Computed values

| Compound | System | Method | Remark | Result |
|---|---|---|---|---|
| Ge(001)-(2×1):Cl | neutral Pb atom on Ge's site, 1.28 nm² slab cell | RPBE//r2SCAN+rVV10 | r2SCAN+rVV10 missed its lab check | segregation energy from the ninth atomic layer to the top atomic layer (negative if favourable) -0.25 eV; segregation energy from the ninth atomic layer to the second atomic layer (negative if favourable) -0.12 eV; segregation energy from the ninth atomic layer to the third atomic layer (between the dimer rows) (negative if favourable) -0.18 eV; segregation energy from the ninth atomic layer to the third atomic layer (under a dimer row) (negative if favourable) 0.02 eV; segregation energy from the ninth atomic layer to the fourth atomic layer (between the dimer rows) (negative if favourable) -0.15 eV; segregation energy from the ninth atomic layer to the fourth atomic layer (under a dimer row) (negative if favourable) 0.10 eV |
| clean diamond(001)-2×1 | neutral Sn atom on C's site, 1.01 nm² slab cell | r2SCAN+rVV10 | this method missed its lab check; a structure isn't fully relaxed; includes a rearrangement of the surface; its electronic state is in doubt | segregation energy from the ninth atomic layer to the top atomic layer (negative if favourable) -13.02 eV |